First-principles data

We ran r2SCAN+rVV10 on cubic rocksalt (B1) AlN with indium and gadolinium substituting 16.7% and 16.7% of the cations, respectively (stress-free, Al<sub>32</sub>In<sub>8</sub>Gd<sub>8</sub>N<sub>48</sub> SQS supercell, one configuration) and found that its effective coordination number around N is 4.5 and its mean interatomic distance from N to its bonded neighbors is 2.075 Å. We ran r2SCAN+rVV10 on ZB AlN containing 16.7% strontium and 16.7% silicon (cation basis) (stress-free, Al<sub>32</sub>Sr<sub>8</sub>Si<sub>8</sub>N<sub>48</sub> SQS supercell, one configuration) and found that its effective coordination number around N is 3.2 and its mean interatomic distance from N to its bonded neighbors is 1.874 Å. We ran r2SCAN+rVV10 on the layered hexagonal polymorph of Al<sub>0.75</sub>Sc<sub>0.25</sub>N (kept unbuckled) containing 2.08% beryllium in its cation sublattice and 2.08% oxygen in its anion sublattice (stress-free, Al<sub>35</sub>Sc<sub>12</sub>BeN<sub>47</sub>O SQS supercell, one configuration) and found that its effective coordination number around N is 4.5, its mean interatomic distance from N to its bonded neighbors is 1.987 Å, its effective coordination number around O is 4.0 and its mean interatomic distance from O to its bonded neighbors is 2.037 Å. We ran r2SCAN+rVV10 on layered hexagonal AlN alloyed with Ca and Zr (8.33% and 8.33% of the cation sublattice, respectively), flat layers imposed (in-plane cell vectors of the wurtzite phase's (0001) plane scaled by -2% biaxial strain, one special quasi-random Al<sub>40</sub>Ca<sub>4</sub>Zr<sub>4</sub>N<sub>48</sub> cell) and found that its effective coordination number around N is 3.1 and its mean interatomic distance from N to its bonded neighbors is 1.817 Å. When layered hexagonal (held flat) AlN with Mg on 8.33% of the cation sites and Hf on 8.33% of the cation sites (clamped to the wurtzite phase's (0001) plane at +3% biaxial strain, one quasi-random Al40Mg4Hf4N48 cell) is calculated with r2SCAN+rVV10, the effective coordination number around N is 4.1 and the mean interatomic distance from N to its bonded neighbors is 1.926 Å. When rock salt AlN with Zn on 8.33% of the cation sites and Ge on 8.33% of the cation sites (stress-free, one quasi-random Al40Zn4Ge4N48 cell) is calculated with r2SCAN+rVV10, the effective coordination number around N is 5.9 and the mean interatomic distance from N to its bonded neighbors is 2.031 Å. We ran r2SCAN+rVV10 on Be and Ge co-doped wurtzite GaN (16.7% and 16.7% of cation sites, respectively) (stress-free, Ga<sub>32</sub>Be<sub>8</sub>Ge<sub>8</sub>N<sub>48</sub> SQS supercell, one configuration) and found that its effective coordination number around N is 3.9 and its mean interatomic distance from N to its bonded neighbors is 1.897 Å. We ran r2SCAN+rVV10 on Mg and Mo co-doped wurtzite GaN (37.5% and 12.5% of cation sites, respectively) (stress-free, Ga<sub>24</sub>Mg<sub>18</sub>Mo<sub>6</sub>N<sub>48</sub> SQS supercell, one configuration) and found that its effective coordination number around N is 3.6 and its mean interatomic distance from N to its bonded neighbors is 1.960 Å. We ran r2SCAN+rVV10 on layered hexagonal (held flat) AlN with Mg on 25% of the cation sites and Zr on 25% of the cation sites, with the dopants filling whole columns along c (unstrained Al<sub>24</sub>Mg<sub>12</sub>Zr<sub>12</sub>N<sub>48</sub> supercell) and found that its effective coordination number around N is 4.3 and its mean interatomic distance from N to its bonded neighbors is 2.028 Å. We ran r2SCAN+rVV10 on cubic rocksalt (B1) GaN with magnesium and germanium substituting 25% and 25% of the cations, respectively (stress-free, Ga<sub>24</sub>Mg<sub>12</sub>Ge<sub>12</sub>N<sub>48</sub> SQS supercell, one configuration) and found that its effective coordination number around N is 5.7 and its mean interatomic distance from N to its bonded neighbors is 2.096 Å. We ran r2SCAN+rVV10 on antipolar Pbca ZrO<sub>2</sub> co-doped with 12.5% V on the cation sublattice and 6.25% N on the anion sublattice (stress-free, Zr<sub>28</sub>V<sub>4</sub>O<sub>60</sub>N<sub>4</sub> SQS supercell, one configuration) and found that its effective coordination number around N is 1.0 and its mean interatomic distance from N to its bonded neighbors is 1.629 Å. When layered hexagonal AlN alloyed with Ca and Ti (8.33% and 8.33% of the cation sublattice, respectively), flat layers imposed (in-plane cell vectors of the wurtzite phase's (0001) plane scaled by +3% biaxial strain, one special quasi-random Al<sub>40</sub>Ca<sub>4</sub>Ti<sub>4</sub>N<sub>48</sub> cell) is calculated with r2SCAN+rVV10, the effective coordination number around N is 4.0 and the mean interatomic distance from N to its bonded neighbors is 1.924 Å.